DFT results

Task: estimate the TM result for Hf3Si2 [P4/mbm].
Answer: electronic density of states near the Fermi level (within about 0.4 eV) 0.663 states/eV per atom

Q: What does DFT (PBEsol) give for Ta2Mo3Fe [R-3m]?
A: The electronic density of states near the Fermi level (within about 0.4 eV) is 1.083 states/eV per atom, the spin polarisation in the vicinity of the Fermi level is 5.03 % and the largest local magnetic moment (spin contribution) is 1.598 μ_B.

Task: estimate the r2SCAN meta-GGA result for AgCu [R-3m].
Answer: electronic density of states near the Fermi level (within about 0.4 eV) 0.271 states/eV per atom

Q: What does rVV10 give for F substituting for S in 1T-VS2 [P-3m1] (12.5% F)?
A: The electronic density of states near the Fermi level (within about 0.4 eV) is 0.571 states/eV per atom, the spin polarisation in the vicinity of the Fermi level is -0.40 %, the total spin magnetic moment of the cell is 3.244 μ_B and the largest local magnetic moment (spin contribution) is 0.957 μ_B.

Task: estimate the vdW-DF result for Mn3Fe5 [R-3m] (remark: not the ground state; doubtful).
Answer: electronic density of states near the Fermi level (within about 0.4 eV) 1.590 states/eV per atom

Task: estimate the HSE06 hybrid DFT result for Cl substituting for S in Sc2S [P63mc] (1 in 8) (remark: doubtful: the average over energy may be far from the value at the Fermi level itself, and can even change the other way).
Answer: electronic density of states near the Fermi level (within about 0.4 eV) 0.719 states/eV per atom

Q: What does BEEF-vdW give for a P dopant on a S site (5-fold site) in RbUCuS3 [Cmcm] (substituted fraction x = 1/18)?
A: The electronic density of states near the Fermi level (within about 0.4 eV) is 0.601 states/eV per atom, the spin polarisation in the vicinity of the Fermi level is 99.25 %, the total spin magnetic moment of the cell is 11 μ_B and the largest local magnetic moment (spin contribution) is 2.047 μ_B.

Task: estimate the MS0 result for an O dopant on a N site in Y2SnN [P6_3/mmc] (substituted fraction x = 1/8).
Answer: electronic density of states near the Fermi level (within about 0.4 eV) 0.346 states/eV per atom